First-principles data

| Formula | Symmetry | System | Theory | Remark | Result |
|---|---|---|---|---|---|
| L12-ordered Au3Cu | - | - | mBEEF | doubtful: the k-mesh, or the interpolation on it, may be too coarse | mean density of states in a window of roughly ±0.2 eV centred on EF 0.309 states/eV per atom; ⟨vF⟩ 8.304 10⁵ m/s |
| NaBC | P63/mmc | +3% biaxial strain in the (0001) plane | r²SCANh | - | calculated VBM–CBM gap 2.0 eV |